With LDA, we obtain for TlAlPAs in P3m1 an energy of formation of -0.12 eV/atom. Calculations on rhombohedral CuSnBiTe in R3m with PBEsol yield a bulk modulus of 47 GPa. With PET-MAD-S 1.6+D3(BJ) (machine-learned potential), we obtain for monoclinic LiYCl4 in C2/m a volume of 24.7 Å³/atom. Calculations on orthorhombic Mg2Zn2S3Te in Amm2 (4 GPa) with r²SCAN (remark: without LO-TO splitting) yield a top optical phonon of 422 cm-1. Calculations on monoclinic Ba2AlGeP in P21/m with r²SCAN yield a volume of 30.6 Å³/atom. With r²SCAN, we obtain for tetragonal KBe4As3 in P4/mmm a volume of 17.4 Å³/atom. Calculations on scheelite-type BaWO4 in I41/a (-1% biaxial strain in the (001) plane) with evGW0@r2SCAN yield a computed smallest direct gap of 7.463 eV. With LDA, we obtain for Cu2HgSiSe2Te2 in Fmm2 (remark: doubtful: the gap is so narrow that the bands may be crossed or inverted) a computed smallest direct gap of 0.071 eV. With r²SCAN, we obtain for tetragonal Zn4S2SeTe in I-42m a lattice constant a of 5.647 Å, a lattice constant c of 11.26 Å, a density of 4.924 g/cm³ and a mean distance to the nearest neighbour of 2.410 Å. Calculations on monoclinic FrCs2I3Br6 in C2/m with PBEsol yield a lowest optical phonon at the zone centre (negative if imaginary) of 24.08 cm⁻¹, a mean electronic relative permittivity of 3.982 and a long-wavelength refractive index (mean over directions) of 1.995. With PET-OMat-S (machine-learned potential), we obtain for monoclinic BaCaNi in P21/m a volume of 35.1 Å³/atom. Calculations on tetragonal CsNa2Au3 in P4/mmm with PET-OMat-S (machine-learned potential) yield an energy of formation of -0.27 eV/atom. With LDA, we obtain for pyrite-type GeN2 in Pa-3 (remark: without LO-TO splitting) a top optical phonon of 1033 cm-1. With SevenNet-l3i5 (machine-learned potential), we obtain for Sr2Al7GaS14 in P1 an energy of formation of -1.23 eV/atom. With r²SCAN, we obtain for tetragonal TiZn2Al in P4/mmm a volume of 14.7 Å³/atom. With r²SCAN, we obtain for Ga6BAs7 in R3m (on the lattice of Al6BAs7) a lowest optical phonon at the zone centre (negative if imaginary) of 38.30 cm⁻¹. Calculations on tetragonal Hg2SSe in P-4m2 with optPBE-vdW yield a volume of 29.3 Å³/atom. With r²SCAN, we obtain for tetragonal InGaAlBN4 in I-4 a volume of 10.4 Å³/atom. With PET-OMat-S (machine-learned potential), we obtain for tetragonal Cs3RbTe2 in P-4m2 (under biaxial strain of +1.5% in the (001) plane) a volume of 60.2 Å³/atom. Calculations on orthorhombic ScAgZnSn in Pmmm with PET-OMat-S (machine-learned potential) yield a shear modulus (Hill average) of 34.33 GPa, a Young's modulus (Hill average) of 89.17 GPa, a Poisson's ratio (Hill average) of 0.299, a longitudinal speed of sound in a polycrystal of 4.097 km/s, a transverse speed of sound in a polycrystal of 2.195 km/s and an elastic Debye temperature of 270.6 K. Calculations on rhombohedral LaNiCuGa in R3m (uniaxial strain ∥ [1-100]: +3%) with HSE06 yield a volume of 19.3 Å³/atom. Calculations on MgZnCd2Te3Se in Cm with HSE06 yield a computed band gap of 1.63 eV. Calculations on rhombohedral CuLaO2 in R-3m with PBEsol yield a density of 7.397 g/cm³, a mean distance to the nearest neighbour of 2.387 Å, a lattice constant a of 3.670 Å, a lattice constant c of 13.54 Å and a mean distance from the Cu site to its 6 nearest neighbours of 2.374 Å. With r2SCAN0, we obtain for orthorhombic In2GaAsSb2 in Imm2 a computed band gap of 0.77 eV.